Calculated properties

With r2SCAN, we obtain for IrPdAl4 [C2/m] an optical absorption per unit volume of a small spherical particle in water between 400 and 700 nm of 10 μm²/μm³ and an optical absorption per unit volume of a small spherical particle in water between 700 and 1350 nm of 4.6 μm²/μm³.
Calculations on La2RhPt6B [R-3m] with r2SCAN yield an optical absorption per unit volume of a small spherical particle in water between 400 and 700 nm of 17 μm²/μm³ and an optical absorption per unit volume of a small spherical particle in water between 700 and 1350 nm of 4.7 μm²/μm³.